Computed values

Crystal	Symmetry	Theory	Magnetic moment per atom [μB/atom]
Sr3Sc2O5Br2	I4/mmm	r2SCAN+rVV10	0.00
Mn3Fe6Ga3Ge2	Cmcm	r²SCAN	1.81